Computed values

Formula, Case, Theory, Slab HOMO energy vs. vacuum before the reaction step [eV], "E_LUMO (slab, before reaction, vs. vacuum) [eV]", "Δμ_⊥ per cell (initial surface → TS, outward positive) [e Å]"
β-Si3N4(10-10) with 4.5 NH2 and 4.5 NH per nm², "etch step (*N)3Si(OH) + H2O(g) + H2O(g) → (*N)2Si(OH)2 + *NH + H2O(g) (H2O breaking the Si-N back bond, with a second H2O as the proton's relay), 1.32 nm² cell", r²SCAN+rVV10, -4.98, -0.76, 0.23